anatase TiO₂, Cu_Ti center, charge +1, spin 2, about Cs symmetry, nucleus: O with 1 Cu at 1.97 Å and 2 Ti at 2.09 to 2.28 Å, 1.97 Å from the atom with the most spin; r2SCAN on HSE06 geometries (remark: a lower, rearranged state exists); nuclear quadrupole coupling constant of ¹⁷O: -12.6 MHz; local spin population from Voronoi analysis: 0.968 electrons
hydroxylated monoclinic ZrO2(-111), with 4.5 bridging OH per nm², tricarbonyl(trimethylenemethane)ruthenium adsorbed on a full inhibitor layer of bis(dimethylamino)dimethylsilane (bound by SiMe2(NMe2)2 + H* → SiC4H12N* + C2H7N; 2.3 per nm²), less one molecule per cell,, 1.33 nm² cell, gas at 10 Pa; transition-state theory on ωB97M-V//r2SCAN+rVV10 (remark: not checked against measurements; with estimated vibrations); log10(equilibrium coverage) of the molecularly adsorbed species at 250 °C, as a fraction of sites and with reactions neglected: -3.0
a-Si₃N₄ with 4.3 NH₂/nm² and 4.3 NH/nm², etch step (*N)2(*NH)SiF + H2O(g) → (*N)(*NH)SiF(OH) + *NH (H2O breaking the Si-N back bond (to *N)), at the Si that starts bonded to F at 1.61, N at 1.70, N at 1.78 and N at 1.82 Å, whose 1.82 Å bond breaks, 1.16 nm² cell; r2SCAN+rVV10 (remark: this method missed its lab check on barriers; its edge-sharing tetrahedra may be unusually reactive; one patch of a glass that a learned potential made; one site of one small amorphous model; the surface is metastable, as it has a lower form); reaction barrier measured from the adsorbed initial state: 1.33 eV; TS energy relative to isolated reactants: 0.59 eV; reverse barrier height: 2.64 eV
monoclinic HfO2 [P21/c], Si on Hf's site next to interstitial N, charge +2, C1 symmetry, local vibrational mode: the 2nd highest of 4, an asymmetric O-N-O stretch; r2SCAN (remark: its lab check passed, but had no case like this); harmonic wavenumber: 1150 cm⁻¹; harmonic frequency ω with nitrogen-15 substituted for the defect's nitrogen-14 atom: 1125 cm⁻¹